* TiS (titanium monosulfide) in P63/mmc, no. 194, -2.4% biaxial strain in the (10-10) plane: HISS wavenumber of the lowest-lying optical phonon at the Brillouin zone centre (negative if imaginary) 272.2 cm-1